DFT results

formula; system; theory; remark; result
the reaction Si2H6* → 2 SiH3* on Rh(111) precovered with 9.9 Si per nm²; 1.01 nm² cell; harmonic transition-state theory on r2SCAN+rVV10//rev-vdW-DF2; "the same calculation in rev-vdW-DF2 missed its lab check on clean surfaces' barriers; the slab's lower magnetic state isn't used"; "log10 of the forward rate coefficient in s⁻¹ at 200 °C 7.3; log10 of the forward rate coefficient in s⁻¹ at 300 °C 8.0; log10 of the forward rate coefficient in s⁻¹ at 400 °C 8.5; 300 °C reverse rate constant per site at unit coverages, log10(k/s⁻¹) -5.4; base-10 logarithm of the reactive sticking coefficient at 300 °C -3.8"
cleavage of adsorbed cyclo[CH(SiI)CHCHCHCH] into adsorbed cyclopentadienyl and adsorbed SiI on the Si-terminated CoSi2(111) surface; -; harmonic transition-state theory on r2SCAN+rVV10//rev-vdW-DF2; the same calculation in rev-vdW-DF2 missed its lab check on barriers; "log10 of the forward rate coefficient in s⁻¹ at 200 °C 7.4; log10 of the forward rate coefficient in s⁻¹ at 300 °C 8.6; log10 of the forward rate coefficient in s⁻¹ at 400 °C 9.5; 300 °C reverse rate constant per site at unit coverages, log10(k/s⁻¹) 4.6"
the reaction SiF2I2* → SiFI2* + F* on Si-terminated NiSi2(111); -; harmonic transition-state theory on RPBE//rev-vdW-DF2; "only an estimate, as no saddle converged; the reactant is unbound in this method, so this means little"; "log10 of the forward rate coefficient in s⁻¹ at 200 °C 4.8; log10 of the forward rate coefficient in s⁻¹ at 300 °C 6.2; log10 of the forward rate coefficient in s⁻¹ at 400 °C 7.1"
the reaction SiH2Cl2* → SiH2Cl* + Cl* on Si-terminated TiSi(210) (axes b < c < a); -; harmonic transition-state theory on optB88-vdW//rev-vdW-DF2; "the same calculation in rev-vdW-DF2 missed its lab check on barriers; it probably has a faster way to split"; "log10 of the forward rate coefficient in s⁻¹ at 200 °C 11.1; log10 of the forward rate coefficient in s⁻¹ at 300 °C 11.4; log10 of the forward rate coefficient in s⁻¹ at 400 °C 11.5; 300 °C reverse rate constant per site at unit coverages, log10(k/s⁻¹) 7.4; base-10 logarithm of the reactive sticking coefficient at 300 °C 0.0"
BHBr2* → BBr2* + H* on Mo(110); -; harmonic transition-state theory on rev-vdW-DF2; "this method missed its lab check on barriers; only an estimate, as no saddle converged; a reactant or product has no intact minimum; further bonds break past the saddle"; "log10 of the forward rate coefficient in s⁻¹ at 200 °C 8.8; log10 of the forward rate coefficient in s⁻¹ at 300 °C 9.6; log10 of the forward rate coefficient in s⁻¹ at 400 °C 10.3; base-10 logarithm of the reactive sticking coefficient at 300 °C 0.0"
the reaction CCHCHCHC* → CCHCHCC* + H* on Al/Ir-terminated IrAl(110); -; harmonic transition-state theory on r2SCAN+rVV10//rev-vdW-DF2; the same calculation in rev-vdW-DF2 missed its lab check on barriers; "log10 of the forward rate coefficient in s⁻¹ at 200 °C -6.4; log10 of the forward rate coefficient in s⁻¹ at 300 °C -3.0; log10 of the forward rate coefficient in s⁻¹ at 400 °C -0.6; 300 °C reverse rate constant per site at unit coverages, log10(k/s⁻¹) 1.2"
CCHCC* → CCHC* + C* on Ir(211); -; harmonic transition-state theory on rev-vdW-DF2; this method missed its lab check on barriers; "log10 of the forward rate coefficient in s⁻¹ at 200 °C -2.8; log10 of the forward rate coefficient in s⁻¹ at 300 °C 0.0; log10 of the forward rate coefficient in s⁻¹ at 400 °C 1.9; 300 °C reverse rate constant per site at unit coverages, log10(k/s⁻¹) -3.3"
the reaction AlF3* → AlF2* + F* on Ru(0001); -; harmonic transition-state theory on rev-vdW-DF2; this method missed its lab check on barriers; "log10 of the forward rate coefficient in s⁻¹ at 200 °C 3.0; log10 of the forward rate coefficient in s⁻¹ at 300 °C 4.8; log10 of the forward rate coefficient in s⁻¹ at 400 °C 6.1; 300 °C reverse rate constant per site at unit coverages, log10(k/s⁻¹) 11.6; base-10 logarithm of the reactive sticking coefficient at 300 °C 0.0"
the reaction CH2C(CH)CH2* → CH2C(C)CH2* + H* on Mo/N-terminated β-Mo2N(001); -; harmonic transition-state theory on r2SCAN+rVV10//rev-vdW-DF2; "the same calculation in rev-vdW-DF2 missed its lab check on barriers; the program warned about an electronic state"; "log10 of the forward rate coefficient in s⁻¹ at 200 °C 11.6; log10 of the forward rate coefficient in s⁻¹ at 300 °C 11.9; log10 of the forward rate coefficient in s⁻¹ at 400 °C 12.1; 300 °C reverse rate constant per site at unit coverages, log10(k/s⁻¹) 9.6"
decomposition of surface-bound Ta(CH3O) to Ta* and CH3O* on Al-terminated Al3Ta (110); -; harmonic transition-state theory on optB88-vdW//rev-vdW-DF2; the same calculation in rev-vdW-DF2 missed its lab check on barriers; "log10 of the forward rate coefficient in s⁻¹ at 200 °C 1.7; log10 of the forward rate coefficient in s⁻¹ at 300 °C 3.4; log10 of the forward rate coefficient in s⁻¹ at 400 °C 4.7; 300 °C reverse rate constant per site at unit coverages, log10(k/s⁻¹) 8.9"
breakdown of Ti(HCl)NCl3 already adsorbed on N/Ti-terminated TiN(100) into TiNCl3* and HCl*; -; harmonic transition-state theory on r2SCAN+rVV10//rev-vdW-DF2; "the same calculation in rev-vdW-DF2 missed its lab check on barriers; freeing the products takes more than this barrier; only an estimate, as no saddle converged; a reactant or product has no intact minimum"; "log10 of the forward rate coefficient in s⁻¹ at 200 °C 9.8; log10 of the forward rate coefficient in s⁻¹ at 300 °C 10.3; log10 of the forward rate coefficient in s⁻¹ at 400 °C 10.6"
the reaction CO* → C* + O* on Al-terminated θ-CuAl2(001) precovered with 10.9 O per nm²; 1.46 nm² cell; harmonic transition-state theory on RPBE//rev-vdW-DF2; "the surface itself rearranges; the layer rearranges into a higher form than its reference, and a lower one may exist; an adsorbed state may be short-lived; the layer has a lower arrangement that the search missed; the saddle has no imaginary mode on a rigid slab; may include a further rebuilding of the surface; the saddle is mainly another motion than the bond's breaking"; "log10 of the forward rate coefficient in s⁻¹ at 200 °C 6.2; log10 of the forward rate coefficient in s⁻¹ at 300 °C 7.3; log10 of the forward rate coefficient in s⁻¹ at 400 °C 8.1"
reaction Al(C2H5)2(acac)* → Al(C2H5)(acac)* + C2H5* on Al/Rh-terminated RhAl(110); acac: acetylacetonate; harmonic transition-state theory on rev-vdW-DF2; "this method missed its lab check on barriers; DFT didn't follow the whole path"; "log10 of the forward rate coefficient in s⁻¹ at 200 °C 8.0; log10 of the forward rate coefficient in s⁻¹ at 300 °C 8.7; log10 of the forward rate coefficient in s⁻¹ at 400 °C 9.2; 300 °C reverse rate constant per site at unit coverages, log10(k/s⁻¹) 4.6; base-10 logarithm of the reactive sticking coefficient at 300 °C 0.0"
reaction of adsorbed MoH2 with adsorbed H to form adsorbed MoH and adsorbed H2 on the Si-terminated (110) facet of Mo3Si; -; harmonic transition-state theory on r2SCAN+rVV10//rev-vdW-DF2; the same calculation in rev-vdW-DF2 missed its lab check on barriers; "log10(k_f/s⁻¹) at 200 °C, per site at unit coverages 10.5; log10(k_f/s⁻¹) at 300 °C, per site at unit coverages 11.1; log10(k_f/s⁻¹) at 400 °C, per site at unit coverages 11.5; 300 °C reverse rate constant per site at unit coverages, log10(k/s⁻¹) 11.2"
adsorbed-state dissociation Sc(CH3C(O)CHC(CH2)O)* → Sc* + CH3C(O)CHC(CH2)O* on Al3Sc(111) terminated by both Al and Sc; -; harmonic transition-state theory on rev-vdW-DF2; "this method missed its lab check on barriers; the saddle has no imaginary mode on a rigid slab; DFT didn't follow the whole path"; "log10 of the forward rate coefficient in s⁻¹ at 200 °C -7.9; log10 of the forward rate coefficient in s⁻¹ at 300 °C -4.3; log10 of the forward rate coefficient in s⁻¹ at 400 °C -1.9; 300 °C reverse rate constant per site at unit coverages, log10(k/s⁻¹) 7.3"
surface reaction CHCHCHCHC* → CHCCHCHC* + H* on the Al-terminated γ-TiAl(110) surface; -; harmonic transition-state theory on RPBE//rev-vdW-DF2; the surface itself rearranges; "log10 of the forward rate coefficient in s⁻¹ at 200 °C -3.1; log10 of the forward rate coefficient in s⁻¹ at 300 °C -0.3; log10 of the forward rate coefficient in s⁻¹ at 400 °C 1.6; 300 °C reverse rate constant per site at unit coverages, log10(k/s⁻¹) -0.9"
step c-[CH2CH2CH2CHCH](ad) → c-[CH2CH2CHCHCH](ad) + H(ad) on the Si-terminated (011) facet of PtSi (b < a < c); -; harmonic transition-state theory on optB88-vdW//rev-vdW-DF2; "the same calculation in rev-vdW-DF2 missed its lab check on barriers; no saddle, as the path falls straight to the products"; "log10 of the forward rate coefficient in s⁻¹ at 200 °C 2.0; log10 of the forward rate coefficient in s⁻¹ at 300 °C 3.9; log10 of the forward rate coefficient in s⁻¹ at 400 °C 5.3; 300 °C reverse rate constant per site at unit coverages, log10(k/s⁻¹) 3.4; base-10 logarithm of the reactive sticking coefficient at 300 °C 0.0"
reaction between RuCl4 and SiI3 adsorbates giving surface-bound RuCl3 and SiClI3 on the (110) face of CsCl-type RuSi terminated by both ruthenium and silicon; -; harmonic transition-state theory on r2SCAN+rVV10//rev-vdW-DF2; "the same calculation in rev-vdW-DF2 missed its lab check on barriers; the path may rise further; only an estimate, as no saddle converged; further bonds break past the saddle"; "log10(k_f/s⁻¹) at 200 °C, per site at unit coverages -1.6; log10(k_f/s⁻¹) at 300 °C, per site at unit coverages 1.1; log10(k_f/s⁻¹) at 400 °C, per site at unit coverages 2.9; 300 °C reverse rate constant per site at unit coverages, log10(k/s⁻¹) 12.0"
the reaction HCHO* → HCO* + H* on Cu(111); -; harmonic transition-state theory on rev-vdW-DF2; this method missed its lab check on barriers; "log10 of the forward rate coefficient in s⁻¹ at 200 °C 6.8; log10 of the forward rate coefficient in s⁻¹ at 300 °C 7.9; log10 of the forward rate coefficient in s⁻¹ at 400 °C 8.7; 300 °C reverse rate constant per site at unit coverages, log10(k/s⁻¹) 8.8; base-10 logarithm of the reactive sticking coefficient at 300 °C -6.5"
reaction TiCpCl3* + SiH3* → TiCpCl2* + SiH3Cl* on Si-terminated C54-TiSi2(111); -; harmonic transition-state theory on r2SCAN+rVV10//rev-vdW-DF2; "the same calculation in rev-vdW-DF2 missed its lab check on barriers; only an estimate, as no saddle converged"; "log10(k_f/s⁻¹) at 200 °C, per site at unit coverages 7.2; log10(k_f/s⁻¹) at 300 °C, per site at unit coverages 8.0; log10(k_f/s⁻¹) at 400 °C, per site at unit coverages 8.5"
reaction AlH3(N(CH3)3)* → AlH2(N(CH3)3)* + H* on Al/Ni-terminated NiAl(110) precovered with 4.3 CO per nm²; in-plane cell area 0.94 nm²; harmonic transition-state theory on rev-vdW-DF2; "this method missed its lab check on clean surfaces' barriers; may be too fast, as any rise to the separated fragments isn't counted"; "log10 of the forward rate coefficient in s⁻¹ at 200 °C 12.0; log10 of the forward rate coefficient in s⁻¹ at 300 °C 12.2; log10 of the forward rate coefficient in s⁻¹ at 400 °C 12.3; log10 of the reactive sticking coefficient at 300 °C, neglecting site blocking by the layer 0.0"
elementary step CH2NC(CH3)NCH* → CH2NC(CH3)NC* + H* on the Ni-terminated (100) surface of δ-Ni2Si (axes b < a < c); -; harmonic transition-state theory on RPBE//rev-vdW-DF2; -; "log10 of the forward rate coefficient in s⁻¹ at 200 °C 8.5; log10 of the forward rate coefficient in s⁻¹ at 300 °C 9.4; log10 of the forward rate coefficient in s⁻¹ at 400 °C 10.0; 300 °C reverse rate constant per site at unit coverages, log10(k/s⁻¹) 9.0"
reaction Ta((CH3)3CNH)(NH)* → Ta((CH3)3CNH)N* + H* on N-terminated ε-TaN(10-11); -; harmonic transition-state theory on optB88-vdW//rev-vdW-DF2; the same calculation in rev-vdW-DF2 missed its lab check on barriers; "log10 of the forward rate coefficient in s⁻¹ at 200 °C 5.2; log10 of the forward rate coefficient in s⁻¹ at 300 °C 6.6; log10 of the forward rate coefficient in s⁻¹ at 400 °C 7.6; 300 °C reverse rate constant per site at unit coverages, log10(k/s⁻¹) 0.5"
the reaction cyclo[CH(SiH2)CHCHCHCH]* → (Cp)* + SiH2* on Sc/Si-terminated ScSi(010) (axes c < a < b); -; harmonic transition-state theory on r2SCAN+rVV10//rev-vdW-DF2; "the same calculation in rev-vdW-DF2 missed its lab check on barriers; the program warned about an electronic state"; "log10 of the forward rate coefficient in s⁻¹ at 200 °C 9.6; log10 of the forward rate coefficient in s⁻¹ at 300 °C 10.2; log10 of the forward rate coefficient in s⁻¹ at 400 °C 10.6; 300 °C reverse rate constant per site at unit coverages, log10(k/s⁻¹) 1.6"
reaction H2* → 2 H* on Si-terminated tetragonal MoSi2(112) precovered with 14.5 O per nm²; in-plane cell area 1.24 nm²; harmonic transition-state theory on r2SCAN+rVV10//rev-vdW-DF2; "the same calculation in rev-vdW-DF2 missed its lab check on clean surfaces' barriers; the surface itself rearranges; the layer has a lower arrangement that the search missed; may include a further rebuilding of the surface"; "log10 of the forward rate coefficient in s⁻¹ at 200 °C -0.9; log10 of the forward rate coefficient in s⁻¹ at 300 °C 1.1; log10 of the forward rate coefficient in s⁻¹ at 400 °C 2.5; 300 °C reverse rate constant per site at unit coverages, log10(k/s⁻¹) -4.9"